Simulation summary

[OFR2] hexagonal Sb2Te, Nb-on-Sb substitution (site 3 of 3), 1 in 24: density of states within about 0.4 eV of the Fermi level = 0.333 states/eV per atom
[SevenNet-0 (machine-learned potential)] Hf3Fe in Cmcm: formation energy = -0.19 eV per atom
[r²SCAN] (0 1 0)-oriented K2PdF3Br surface in Amm2, 14.8 Å film: calculated smallest direct gap = 1.103 eV
[r²SCAN] Pd3AuSn2Sb6 in R-3, neutral Pd interstitial, 24-atom cell: density of states within about 0.4 eV of the Fermi level = 0.393 states/eV per atom
[HSE06] (1 0 0)-oriented BaPtAuBi2 surface in P21/m, 10.0 Å film: calculated band gap = 0.00 eV
[HSE06] (1 1 0)-oriented CoPt3 surface in Pmmm, 8.8 Å film (remark: doubtful: it includes the strain energy of another functional's geometry): surface energy = 1.52 J/m²
[PET-MAD-S 1.6 (machine-learned potential)] Au8Ga2Sb in P-1, neutral Ga-on-Au antisite (8-fold site), 33-atom cell, from the pure elements: formation energy = 0.06 eV
[N12] Ti8In in I4/mmm (remark: doubtful: it includes the strain energy of another functional's geometry): formation energy = -0.05 eV per atom
[HSE06] (1 0 0)-oriented Ag4ZnIn2 surface in C2/m, 11.9 Å film: work function = 3.88 eV
[rMS-RPBEl] ordered Sn0.8Ge0.2S0.8Se0.2 in Cm, Sb-on-Sn substitution (site 1 of 4), 1 in 12: calculated gap between filled and empty levels = 0.000 eV
[r²SCAN] Ti8C3N2 in C2/m, Nb substituting for Ti (next to 3 C and 1 N), 1 in 16: substitution energy = 0.47 eV
[r²SCAN] Cu2ZnGeTe4 in I-42m, Na substituting for Zn, 1 in 4: calculated gap between filled and empty levels = 0.000 eV
[HISS] (0 1 0)-oriented ordered In0.4Al0.6P0.8Sb0.2 surface in Cm, 8.2 Å film: electron affinity = 3.95 eV
[r2SCAN+SOC] Cu2HgSiSeTe3 in Cm (remark: doubtful: it includes the strain energy of another functional's geometry): formation energy = -0.19 eV per atom
[PBEsol] TiWCo8Al2 in P3m1, neutral Co monovacancy (site 1 of 4), 36-atom cell, from the pure elements: formation energy = 1.57 eV
[HSE06] Sc2NiGa in P4/mmm, neutral Ga monovacancy, 32-atom cell, from the pure elements (remark: doubtful: it includes the strain energy of another functional's geometry): formation energy = 1.68 eV
[PBEsol] ordered Cd0.6Zn0.4Se0.2Te0.8 in Cm: hole mass (harmonic mean over directions) = 0.153 m_e
[PBEsol] WIr2Ga in P4/mmm, (110) surface, 8.0 Å film: surface energy = 2.82 J/m²
[rev-vdW-DF2] PtSe2 in R-3m: calculated band gap = 0.18 eV [measured: PtSe2 (1T, P-3m1): band gap 0.62 eV (film, bilayer, scanning tunneling spectroscopy)]
[PBEsol] zinc-blende BePo in F-43m, neutral Po interstitial, 32-atom cell (remark: doubtful: the moment doesn't fit the electron count, so bands are partly filled on this k-mesh): net spin moment of the cell = 0.963 μB, largest spin moment on one atom = 0.142 μB
[HSEsol] (1 0 0)-oriented TiNi3Al4 surface in I4/mmm, 7.7 Å film: density of states within about 0.2 eV of the Fermi level = 0.377 states/eV per atom, spin polarisation near the Fermi level = -8.48 %, largest spin moment on one atom = 1.438 μB
[SOGGA] (11-20)-oriented MgNi4P2 surface in R-3m, 3.8 Å film: density of states within about 0.2 eV of the Fermi level = 0.585 states/eV per atom
[PBEsol] D03 Fe3Ge, Sn-on-Fe substitution (next to 4 Fe and 4 Ge), 1 in 24: substitution energy = 2.97 eV
[HSE06] (0 1 0)-oriented V3W3Cr2 surface in Immm, 10.7 Å film: density of states within about 0.2 eV of the Fermi level = 0.555 states/eV per atom
[WC] Sc2CoSi2 in P4/mbm: density of states within about 0.4 eV of the Fermi level = 0.717 states/eV per atom
[PBEsol] BaMo3Te3, thin film exposing the (0001) face, about 11 Å thick, with Sr for the outermost Ba: calculated band gap = 0.00 eV
[r2SCAN+rVV10] NbW2S4Te2 in Cm, sheet, 1 layer: work function = 5.49 eV
[HSE06+D3(BJ)] AuI in C2/m, neutral Au vacancy (site 2 of 2), 32-atom cell: calculated widest gap near the Fermi level = 1.945 eV, calculated gap between filled and empty levels = 0.000 eV
[vdW-DF-cx] HfNbAg, thin film exposing the (100) face, about 8 Å thick, with Cu for the outermost Ag: work function = 3.25 eV
[r²SCAN] Hf3Zr2C2N3 in R3m, Ta-on-Zr substitution (next to 6 N), 25% Ta: lattice constant a = 3.241 Å, lattice constant c = 39.57 Å, mean distance from the doped site to its 6 nearest neighbours = 2.217 Å, change in volume per atom = -1.370 %
[r²SCAN] RhPt in P4/nmm: volume = 14.5 Å³ per atom
[GAM] ZnFePO5 in P-1, neutral Fe interstitial, 32-atom cell, from the pure elements (remark: doubtful: it includes the strain energy of another functional's geometry): formation energy = 0.25 eV